Computed values

compound; space group; functional; bulk modulus B [GPa]
monoclinic Sc8MnCu2; C2/m; MACE-MPA-0 (machine-learned potential); 66